Computed values

- ordered Hf₀.₇₅Ti₀.₂₅Al₂ (R3m): r2SCAN shortest Al–Al bond length 2.60 Å, shortest Hf–Al distance 3.03 Å, shortest Ti–Al distance 3.05 Å
- MnLa₂BaSe₅ (I4/mcm): r2SCAN+rVV10 shortest Mn–Se distance 2.44 Å, shortest La–Se distance 2.93 Å, shortest Ba–Se distance 3.54 Å
- WTeCl9 (P-1): r2SCAN+U+rVV10 shortest W–Cl distance 2.26 Å, shortest Te–Cl distance 2.31 Å
- GaAl8 (I4/mmm): r2SCAN shortest Al–Al bond length 2.80 Å, shortest Ga–Al distance 2.83 Å
- Al₄AuCu₃Y₂ (P4̄m2): r2SCAN shortest Cu–Al distance 2.37 Å, shortest Au–Al distance 2.51 Å, shortest Y–Cu distance 3.17 Å
- Cu₂Ag₂AsO₆ (C2/m): r2SCAN+U shortest As–O distance 1.85 Å, shortest Cu–O distance 1.98 Å, shortest Ag–O distance 2.14 Å
- La3ZrZn4 (P4/mmm): r2SCAN shortest Zn–Zn bond length 2.81 Å, shortest Zr–Zn distance 2.91 Å, shortest La–Zn distance 3.22 Å
- KTaP2O6(P2O7) (P212121): r2SCAN shortest P–O distance 1.46 Å, shortest Ta–O distance 1.92 Å, shortest K–O distance 2.62 Å
- Al₈Fe₄Hf (I4/mmm): r2SCAN shortest Fe–Fe bond length 2.47 Å, shortest Fe–Al distance 2.49 Å, shortest Hf–Al distance 2.90 Å
- C₁₂H₁₅ClN₂O₂S (P1̄): r2SCAN+rVV10 shortest H–N distance 1.04 Å, shortest C–H distance 1.08 Å, shortest C–O distance 1.26 Å, shortest C–N distance 1.31 Å, shortest C–C bond length 1.38 Å, shortest C–Cl distance 1.75 Å
- Cs2AuTaSe4 (Fddd): r2SCAN+rVV10 shortest Ta–Se distance 2.42 Å, shortest Au–Se distance 2.61 Å, shortest Cs–Se distance 3.59 Å
- La3Cu2In4 (C2/m): r2SCAN shortest Cu–In distance 2.72 Å, shortest La–In distance 3.18 Å, shortest La–Cu distance 3.23 Å
- Y3Rh2Ga9 (Immm): r2SCAN shortest Ga–Ga bond length 2.53 Å, shortest Rh–Ga distance 2.59 Å, shortest Y–Rh distance 3.00 Å, shortest Y–Ga distance 3.05 Å
- RuZr₅ (C2/m): r2SCAN shortest Zr–Ru distance 2.73 Å, shortest Zr–Zr bond length 3.06 Å
- K4CdPd3O8 (C2/m): r2SCAN shortest Pd–O distance 2.04 Å, shortest Cd–O distance 2.23 Å, shortest K–O distance 2.48 Å
- Th₂PCl₂ (P3̄m1): r2SCAN+rVV10 shortest Th–P distance 2.81 Å, shortest Th–Cl distance 2.94 Å
- WV₄Ta (F4̄3m): r2SCAN shortest V–V bond length 2.48 Å, shortest Ta–V distance 2.91 Å, shortest V–W distance 2.91 Å
- C₁₆H₁₃N₃O₅ (P2₁): r2SCAN+rVV10 shortest C–H distance 1.07 Å, shortest C–C bond length 1.20 Å, shortest C–O distance 1.22 Å, shortest O–N distance 1.23 Å, shortest C–N distance 1.33 Å
- TbFe5P3 (Pnma): r2SCAN shortest Fe–P distance 2.26 Å, shortest Tb–P distance 2.83 Å
- RhMo₂Ta₃ (Cmmm): r2SCAN shortest Ta–Mo distance 2.73 Å, shortest Ta–Rh distance 2.77 Å
- C₁₀H₁₈FN₇STe (P1̄): r2SCAN+rVV10 shortest C–H distance 1.09 Å, shortest C–N distance 1.16 Å, shortest N–S distance 1.63 Å, shortest N–Te distance 2.01 Å, shortest Te–F distance 2.14 Å
- TaFe4Ga (F-43m): r2SCAN shortest Fe–Fe bond length 2.39 Å, shortest Fe–Ga distance 2.81 Å, shortest Ta–Fe distance 2.81 Å
- NbMnBa₂S₆ (Fm3̄m): r2SCAN shortest Mn–S distance 2.42 Å, shortest Nb–S distance 2.43 Å, shortest Ba–S distance 3.43 Å
- Sr2Zn(BO3)2 (C2/m): r2SCAN shortest B–O distance 1.37 Å, shortest Zn–O distance 2.07 Å, shortest Sr–O distance 2.59 Å
- Co₇Ti₄Ge₆ (Im3̄m): r2SCAN shortest Co–Ge distance 2.37 Å, shortest Ti–Co distance 2.69 Å
- Mn5Pd15B (P4/mmm): r2SCAN shortest Pd–B distance 2.02 Å, shortest Mn–Pd distance 2.72 Å, shortest Pd–Pd bond length 2.74 Å
- NpB₁₂ (Fm3̄m): r2SCAN shortest B–B bond length 1.71 Å, shortest Np–B distance 2.78 Å
- ScCrGe2 (Pbam): r2SCAN shortest Cr–Ge distance 2.47 Å, shortest Ge–Ge bond length 2.49 Å, shortest Sc–Ge distance 2.76 Å
- RbK2InI4 (P2/m): r2SCAN+rVV10 shortest K–I distance 3.47 Å, shortest In–I distance 3.52 Å, shortest Rb–I distance 3.59 Å
- AgCoHf₄ (P4/mmm): r2SCAN shortest Hf–Co distance 2.76 Å, shortest Hf–Ag distance 3.01 Å
- Mg6Rh2Ag (P42/mnm): r2SCAN shortest Mg–Ag distance 2.70 Å, shortest Mg–Rh distance 2.80 Å
- AgP2HS6 (C2/c): r2SCAN shortest H–S distance 1.66 Å, shortest P–S distance 1.94 Å, shortest Ag–S distance 2.56 Å